When the (1 0 0) surface of Al2As2GaP in Immm, orthorhombic (7.2 Å thick film) is calculated with DFT (LDA), the DOS near E_F (about ±0.2 eV) is 0.308 states/eV per atom.